Computed values

Q: What does r2SCAN+rVV10//rev-vdW-DF2 give for the reaction Cu(iPr-amd)* + O* → Cu* + CH3CH(CH3)NC(CH3)(O)NCH(CH3)CH3* on Cu(111) (iPr-amd: N,N'-diisopropylacetamidinate) (remark: this method puts whole depositions too far uphill)?
A: The surface reaction energy ΔE, each adsorbate in its own cell is 1.61 eV.

Task: estimate the r2SCAN meta-GGA result for tetragonal (P42/nmc) Hf0.5Zr0.5O2 with Gd on 6.25% of the cation sites and compensating vacancies on 1.56% of the O sites (clamped to the polar phase's (111) plane at 0% biaxial strain, in its own lowest orientation, one quasi-random Hf15Zr15Gd2O63 cell) (remark: not checked against measurements; the tetragonal cell is distorted, and is tetragonal only on average).
Answer: ε_∞ (mean) 4.84

Task: estimate the DD-PBE0 on HSE06 geometries result for V_N in sinoite (Si2N2O) (charge +2, spin 1/2, about C1 symmetry, nucleus: Si with 1 O at 1.59 Å and 2 N at 1.68 to 1.69 Å, 3.09 Å from the atom with the most spin) (remark: this charge is never the stable one).
Answer: local spin population from Voronoi analysis 0.277 electrons

Q: What does RPBE//r2SCAN+rVV10 give for the etch step (*O)2SiF2 + H2O(g) → (*O)SiF2(OH) + *OH (H2O breaking the Si-O back bond) on fluorine-terminated (0001) surface of α-quartz SiO2 (9.7 F atoms per nm²) (1.44 nm² supercell) (remark: r2SCAN+rVV10 missed its lab check on barriers; a higher saddle may lie on the way)?
A: The ΔE‡ relative to the adsorbed reactants is 1.32 eV, the energy of the transition state with respect to the infinitely separated reactants is 1.34 eV and the reverse barrier is 1.15 eV.

Q: What does r2SCAN+rVV10 give for a wurtzite-type AlN(0001) layer contacted on both sides by grounded VN(001) electrodes (MFM stack with abrupt interfaces, single-domain FE of 8 cation layers, rock-salt-phase VN strained to the FE lattice) (remark: not checked against measurements)?
A: The minimum principal strain of the electrode matched to the film (tensile positive) is -7.3 % and the principal strain ε_max of the electrode constrained to the film lattice (negative if compressive) is -6.4 %.

Q: What does scalar-relativistic r2SCAN give for an isolated system of one neutral nickel atom and one neutral strontium atom (lowest electronic state found, head-on collision, vs. center-of-mass energy) (remark: not checked against measurements)?
A: The distance of closest approach at 1000 eV is 0.593 Å and the distance of closest approach at 3000 eV is 0.412 Å.

Q: What does binary-encounter-Bethe (BEB) theory on Hartree-Fock orbitals with an ωB97M-V threshold give for gaseous B(CF3)3 (name: tris(trifluoromethyl)borane) (remark: not checked against measurements; its ionization threshold is unsure)?
A: The peak value of the total electron ionisation cross-section Q_ion is 13.4 Å² and the electron energy at which the ionization cross section peaks is 126 eV.

Task: estimate the r2SCAN+rVV10 result for an adatom of Pd on free-standing monolayer h-BN (remark: the conduction band edge is a weakly bound state; such values missed their lab check).
Answer: (+/0) defect level below the bottom of the conduction band 5.29 eV and (0/-) defect level below the bottom of the conduction band 0.82 eV

Task: estimate the B2GP-PLYP-D3(BJ)//ωB97X-D3(BJ) result for the CO⁺ + Pt⁻ ion-pair channel in gas-phase electron–Pt(CO) collisions (remark: not checked against measurements; includes a large, rough spin-orbit shift).
Answer: 0 K thermochemical limit for the reaction 15.10 eV

Task: estimate the scalar-relativistic PBE0 result for an isolated system of one neutral helium atom and one neutral platinum atom (lowest potential curve found, separated-atom asymptote set to zero) (remark: not checked against measurements; lacks spin-orbit coupling, which matters here).
Answer: potential energy of interaction with the atoms 1.2 Å apart 4.967 eV, potential energy of interaction with the atoms 1.3 Å apart 2.745 eV, potential energy of interaction with the atoms 1.4 Å apart 1.535 eV, potential energy of interaction with the atoms 1.5 Å apart 0.911 eV, potential energy of interaction with the atoms 1.6 Å apart 0.616 eV and potential energy of interaction with the atoms 1.8 Å apart 0.466 eV

Q: What does r2SCAN + harmonic transition-state theory give for one oxygen atom introduced into the amorphous Ta75Si25 structure (averaged over cells, tunneling neglected) (remark: not checked against measurements; the glass itself settled at a site, which makes this unsure; for H in metallic glasses such barriers are mostly above the measured ones; a learned potential made the glass; may be off by several orders of magnitude)?
A: The log10 diff. coeff. (m²/s) at 25 °C is -40.7, the log10 diff. coeff. (m²/s) at 100 °C is -33.9 and the log10 diff. coeff. (m²/s) at 400 °C is -21.7.

Task: estimate the r2SCAN+rVV10//rev-vdW-DF2 result for the reaction SiClI2* → SiClI* + I* on Si-terminated Mo3Si(110) (remark: the same calculation in rev-vdW-DF2 missed its lab check).
Answer: E_a from the adsorbed reactant 0.20 eV

Q: What does r2SCAN meta-GGA give for C1-structure CoSi2(111) with Si termination and one S adatom per simulation cell (terminated with the top layer 0.77 Å above the next ((Co)) layer, surface cell area 147 Å²)?
A: The average Co–S bond length between deposited atoms and the substrate is 2.26 Å and the average Si–S bond length between deposited atoms and the substrate is 2.31 Å.

Q: What does ωB97M-V/SMD//B3LYP-D4 give for In–P bond cleavage in In(OH)2(H2O)-PH2 (InP cluster model) by acetic acid in aqueous solution (alternative path (not the lowest found) with the incoming ligand adding to the metal first, 3 extra explicit waters, 1 M etchant) (remark: this method missed its lab check; the metal has fewer neighbors than in many solids, so may react far more easily than its film; the metal may hold too few waters; ωB97M-V's barriers on metals are below measured ones)?
A: The free energy of activation ΔG_act (25 °C, max. rise from reactants or any prior minimum) is 105.7 kJ mol⁻¹.

Q: What does r2SCAN meta-GGA give for a Ga atom (bonded to 4 O; 2.81 Å from the defect) at an O vacancy (charge 0; the missing O was bonded to 1 In and 2 Ga; nearest metals In at 1.5 Å, Ga at 1.7 Å, Ga at 2.8 Å, Zn at 3.2 Å and Zn at 3.3 Å) in In-Ga-Zn oxide (amorphous, 2:1:1 metal atomic ratio) (remark: not checked against measurements; a learned potential made the glass; with the core hole its sign may differ)?
A: The initial-state Ga 1s core-level binding energy shift relative to the Ga average in the defect-free film is -0.07 eV and the defect-induced initial-state shift in the Ga 1s binding energy of the same atom is 0.08 eV.

Task: estimate the ωB97X-D3(BJ) result for gaseous AlBr3(C2H4)⁻ (doublet, anion of: tribromo(ethylene)aluminium).
Answer: distance from central Al to ligand Br 2.336 Å, length of the shortest bond between central Al and ligand C 1.990 Å, longest Al(center)–C(ligand) distance 2.832 Å, Br-Al-Br bond angle (min.) 108 °, max. bond angle Br-Al-Br 109 ° and smallest Br-Al-C2H4 angle 101 degrees